Computed values

## anatase TiO2 (I4_1/amd, no. 141), magnesium at the titanium position (Mg_Ti), charge state -2
r2SCAN meta-GGA results
average Bader charge of 4 O atoms 2.0 Å from the defect center: -1.18 e
average Bader charge of 2 O atoms 2.1 Å from the defect center: -1.18 e
average Bader charge of 4 Ti atoms 3.0 Å from the defect center: 2.31 e
average Bader charge of 4 Ti atoms 3.7 Å from the defect center: 2.31 e
Bader charge of one O atom 3.9 Å from the defect center: -1.17 e

## the reaction Ti(NH2)Cl* → TiCl* + NH2* on N/Ti-terminated TiN(100)
harmonic transition-state theory on RPBE//rev-vdW-DF2 results
log10 of the forward rate constant in s⁻¹ at 200 °C: -8.5
log10 of the forward rate constant in s⁻¹ at 300 °C: -4.7
log10 of the forward rate constant in s⁻¹ at 400 °C: -2.1
log10(k_rev/s⁻¹) at 300 °C, per site at unit coverages: 9.6

## short-circuited TiN(001)/KNbO3(001)/TiN(001) heterostructure with KNbO3 in the tetragonal P4mm phase, 17 cation planes thick, ending in NbO2, rock-salt TiN strained to fit the film, abrupt single-domain model
TASK on r²SCAN+rVV10 geometries results
remark: the same calculation in HSE06 missed its lab check; the electrode is strained by up to 6.0%; sensitive to the k-mesh; carriers spilled into the film in r2SCAN+rVV10, so barriers and fields reflect a pinned band edge, not the interface
n-type Schottky barrier with polarisation pointing away from the interface: -0.32 eV
electron Schottky barrier height with polarization pointing toward the interface: -0.36 eV
p-type SBH (polarization away from the interface): 2.76 eV
Φp (P pointing toward the interface): 2.80 eV

## tetragonal PbTiO3, fluorine at the oxygen position (F_O), Wyckoff 1b site, 1-fold coordinated by Ti, mean neighbour distance 1.76 Å
HSE06 hybrid DFT results
distance between F and its nearest neighbor Ti in the +1 charge state: 1.89 Å
off-center distance of the F dopant, charge state +1: 0.19 Å
distance between F and its nearest neighbor Ti in the 0 charge state: 2.02 Å
off-center distance of the F dopant, charge state 0: 0.04 Å

## wurtzite GaN with In on 33.3% of the cation sites, stress-free, one quasi-random Ga32In16N48 cell, lowest unconstrained path found for polarization reversal in 48 formula units
r²SCAN+rVV10 results
remark: not checked against measurements
polarization switching barrier: 112.9 meV per formula unit

## gas-phase reaction MoOF4 + SiH(OSiH3)3 → Mo(Si(OSiH3)3)(OH)F4, second reactant: a molecular model of a hydride; surface modeled: silica
ωB97M-V//ωB97X-D3(BJ) results
κ_Eck at 100 °C for the highest-lying TS: 6
κ_Eck at 200 °C for the highest-lying TS: 2.6
κ_Eck at 300 °C for the highest-lying TS: 1.9
κ_Eck at 400 °C for the highest-lying TS: 1.5

## gas-phase reaction BCl2(SH) → BCl2 + SH
r²SCAN-D4//PBE0-D3(BJ) results
remark: not checked against measurements
BDE_298: 420.3 kJ mol⁻¹

## reaction (MeCp)* → cyclo[C(CH2)CHCHCHCH]* + H* on Rh(211)
optB88-vdW//rev-vdW-DF2 results
remark: the same calculation in rev-vdW-DF2 missed its lab check
barrier height from the adsorbed reactant to the transition state: 0.50 eV

## diamond cubic Si (Fd-3m), Pt on Si's site, net spin 1 μB at charge +1 and 0 μB at charge 0
r2SCAN meta-GGA results
remark: the spin is unsure; such values missed their lab check
reorganization energy in charge state +1, from the optimized geometry of charge state 0: 0.10 eV
Huang–Rhys factor S for relaxation in charge state +1 from the geometry of charge state 0: 8.2
effective vibrational energy ħΩ of the charge +1 state along the +1/0 configuration coordinate: 12 meV
reorganization energy in charge state 0, from the optimized geometry of charge state +1: 0.15 eV
Huang–Rhys factor S for relaxation in charge state 0 from the geometry of charge state +1: 9.8
effective vibrational energy ħΩ of the charge 0 state along the +1/0 configuration coordinate: 16 meV

## amorphous InGaZnO4, O atom (bonded to 3 In and 1 Zn at 2.06 to 2.24 Å), defect-free, quenched sample 8
HSE06 on r²SCAN geometries results
remark: such values missed their lab check; a learned potential made the glass; the sign means little, as η is near 1
¹⁷O NMR quadrupolar coupling parameter C_Q: -3.14 MHz

## reaction RuCl4(g) + SiH3N(CH3)2(g) → Ru(N(CH3)2)Cl3(g) + SiH3Cl(g) (ligand exchange)
ωB97X-D3(BJ) (ωB97X-V for some structures) results
remark: a ground state's spin is unsure
S(TS) − S(separated reactants) at 298 K and 1 bar on the singlet spin surface: -202.1 J/(mol K)
ZPE correction to the singlet barrier height measured from the isolated reactants: 8.5 kJ mol⁻¹

## H2/Ru(10-15)
r²SCAN+rVV10//rev-vdW-DF2 results
remark: the same calculation in rev-vdW-DF2 missed its lab check on binding energies
adsorption Gibbs free energy ΔG_ads(T, p) at T = 200 °C and p = 10 Pa, harmonic approximation: 0.14 eV
adsorption Gibbs free energy ΔG_ads(T, p) at T = 300 °C and p = 10 Pa, harmonic approximation: 0.33 eV
adsorption Gibbs free energy ΔG_ads(T, p) at T = 400 °C and p = 10 Pa, harmonic approximation: 0.51 eV

## the gas-phase dissociative ionization e⁻ + [MgBr2]2 → MgBr2⁺ + MgBr2 + 2 e⁻
r²SCAN-D4//ωB97X-D3(BJ) results
remark: not checked against measurements
thermodynamic threshold energy at 0 K: 11.84 eV

## isolated neutral Be–Si atom pair, lowest-energy electronic solution found, vs. two non-interacting atoms
scalar-relativistic r²SCAN results
remark: not checked against measurements
interatomic potential energy U(r) at r = 0.6 Å: 111.2 eV
interatomic potential energy U(r) at r = 0.7 Å: 68.72 eV
interatomic potential energy U(r) at r = 0.8 Å: 45.07 eV
interatomic potential energy U(r) at r = 0.9 Å: 31.02 eV
interatomic potential energy U(r) at r = 1 Å: 22.00 eV
interatomic potential energy U(r) at r = 1.1 Å: 15.77 eV

## orthorhombic Ni5Al3 intermetallic (Cmmm, no. 65), native nickel interstitial (Ni_i), with b the longer of the a and b axes
DFT (PBEsol) results
remark: the same calculation in r2SCAN missed its lab check on diffusion in compounds
migration barrier along the a axis: 0.51 eV
Qa (E_f + Em), stoichiometric crystal at 300 °C: 4.20 eV
Em (∥ a) from the lowest metastable minimum on the path: 0.18 eV
Em along b: 0.45 eV
Qb (formation plus migration), stoichiometric composition at 300 °C: 4.14 eV
c-axis migration barrier: 0.45 eV

## initially bare GaN(10-10), after adsorbing 3.0 HF per nm², removal of one surface atom as NH3(g), 0.99 nm² cell
HSE06//r²SCAN+rVV10 results
remark: not checked against measurements; an upper bound
minimum removal energy over the sites sampled, any ligands coming from the surface: 5.84 eV